DFT results

H-terminated Ge(110) (one H per top Ge atom) with 0.7 H per nm² replaced by Br, removal of one surface atom as GeBr(g), simulation cell with a 1.36 nm² cross-section parallel to the surface / RPBE//r2SCAN+rVV10 (remark: not checked against measurements; an upper bound) / removal energy (at the easiest site found, with any ligands taken from the surface) 3.17 eV